compound, symmetry, case, method, formation energy per atom [eV per atom]
monoclinic HfMoO5, "Cm, #8", "Cm site ordering, fraction of unlike pairs = 71%", r2SCAN, -2.71
orthorhombic TiNb, "Pmmn, #59", -, PBE, 0.10